{"formula": "BSi2As", "sg": "I-42d", "xc": "hybrid DFT (HSE06)", "theoretical smallest direct gap [eV]": 0.630, "hole mass (harmonic mean over directions) [m_e]": 0.254}
{"formula": "In4GaP4Sb", "sg": "Imm2", "case": "at 6 GPa", "xc": "N12-SX", "theoretical band gap [eV]": 1.37}
{"formula": "CrGeS2", "sg": "R-3m", "xc": "MACE-MPA-0 (machine-learned potential)", "remark": "not the ground state; without LO-TO splitting", "highest zone-center phonon [cm⁻¹]": 350}
{"formula": "ordered CaAs0.25P2.75", "sg": "P1", "case": "(100) biaxial strain, ε = -2%", "xc": "hybrid DFT (HSE06)", "theoretical band gap [eV]": 1.77}
{"formula": "Au3Ag2In", "sg": "P-6m2", "xc": "AM05", "volume [Å³ per atom]": 17.7}
{"formula": "NaBTiO4", "sg": "I-4", "xc": "DFT (r2SCAN)", "volume [Å³ per atom]": 12.6}
{"formula": "Rb2TlI3", "sg": "Immm", "case": "(001) biaxial strain, ε = +0.75%", "xc": "hybrid DFT (HSE06)", "theoretical band gap [eV]": 4.19}
{"formula": "In3GaSe3S", "sg": "Cm", "xc": "HSE06+D3(BJ)", "remark": "without LO-TO splitting", "highest zone-center phonon [cm⁻¹]": 298}
{"formula": "V5Cr", "sg": "Cmmm", "xc": "DFT (r2SCAN)", "volume [Å³ per atom]": 12.9}
{"formula": "MgScCu2", "sg": "Fm-3m", "case": "+2% biaxial strain in the (111) plane, other dimensions held", "xc": "WC", "theoretical band gap [eV]": 0.00}
{"formula": "Ca4SnPbTe6", "sg": "C2/m", "xc": "DFT (r2SCAN)", "volume [Å³ per atom]": 33.1}
{"formula": "MgScCuPt", "sg": "P4mm", "xc": "DFT (PBEsol)", "resistivity from phonons at 300 K (in the basal plane) [μΩ cm]": 15.11, "resistivity from phonons at 300 K (along c) [μΩ cm]": 13.78, "electron-phonon coupling constant λ": 0.408, "electrons' mean free path at 300 K [nm]": 6.903}
{"formula": "InWN3", "sg": "R3c", "xc": "DFT (r2SCAN)", "static dielectric constant": 34.6}
{"formula": "Ru (ruthenium metal)", "xc": "DFT (r2SCAN)", "elastic constant C33 [GPa]": 675.9, "elastic constant C44 [GPa]": 195.8, "Poisson's ratio (Hill average)": 0.249, "longitudinal speed of sound in a polycrystal [km/s]": 7.041, "transverse speed of sound in a polycrystal [km/s]": 4.070, "elastic Debye temperature [K]": 564.3, "observed": "C33 = 624.2 GPa (hcp), C44 = 181 GPa (hcp, 300 K), Poisson's ratio = 0.25 (hcp, 298 K, annealed), longitudinal speed of sound = 6530 m/s, transverse speed of sound = 3740 m/s, or 3.74 km/s (hcp), Debye temperature = 600 K (0 K)"}
{"formula": "ZrTi2Se6", "sg": "R-3", "xc": "rVV10", "density of states within about 0.2 eV of the Fermi level [states/eV per atom]": 0.260}
{"formula": "Rb2ThAu2Te4", "sg": "C2/m", "xc": "DFT (PBEsol)", "formation energy [eV per atom]": -0.84}
{"formula": "KAlSbH", "sg": "R3m", "xc": "PET-OMat-S (machine-learned potential)", "formation energy [eV per atom]": -0.34}
{"formula": "Sb3GaSe2S2Te2", "sg": "Cm", "xc": "r2SCAN+D3(BJ)", "volume [Å³ per atom]": 27.6}
{"formula": "ordered Rb2Se0.5Te0.5", "sg": "R-3m", "case": "(11-20) biaxial strain, ε = -1.2%", "xc": "hybrid DFT (HSE06)", "theoretical band gap [eV]": 2.58}
{"formula": "Ta5Ti3C4", "sg": "Cm", "xc": "r2SCAN+SOC", "remark": "doubtful: the cell and its end members may not have kept one structure", "energy of mixing from Ti2C and Ta2C in the P-3m1 structure [meV/atom]": 5.762}
{"formula": "RhNiMgIn", "sg": "Pmmm", "xc": "OFR2", "density of states within about 0.4 eV of the Fermi level [states/eV per atom]": 0.358}
{"formula": "Ca4NPSe", "sg": "Cmcm", "xc": "DFT (r2SCAN)", "volume [Å³ per atom]": 22.8}
{"formula": "GaAl3P2As2", "sg": "Amm2", "case": "at 6 GPa", "xc": "GFN1-xTB (tight binding)", "volume [Å³ per atom]": 20.3}
{"formula": "Zr2PdAuCu2In2", "sg": "P-4m2", "xc": "DFT (PBEsol)", "volume [Å³ per atom]": 17.2}